## interstitial H in the Al2O3/Ge(001) interface region, 6.8 Å into the Ge from interface 2, lower (001) face of Ge against Al2O3, bonded to 2 Ge at charge +1 and to 1 Ge at charge -1
hybrid DFT (HSE06) results
remark: one site in one model
total spin magnetisation in charge state -1: 0.00 μ_B
nearest-neighbor distance of the H atom, to Ge, charge state -1: 1.671 angstrom
intrinsic atomic orbital (IAO) partial charge of H in charge state -1: -0.17 e

## gallium substituting for hafnium near the interface of amorphous HfO2 on amorphous InGaZn4O7, 7-coordinated site (all O) in amorphous HfO2, 1.0 Å away from interface 1
hybrid DFT (HSE06) results
remark: one site in one model
total spin magnetisation in charge state 0: 1 μ_B
nearest-neighbor distance of the Ga atom, to O, charge state 0: 1.896 angstrom
intrinsic atomic orbital (IAO) partial charge of Ga in charge state 0: 1.02 e
peak single-atom spin from Hirshfeld population analysis, on O, in the 0 charge state: 0.68 μ_B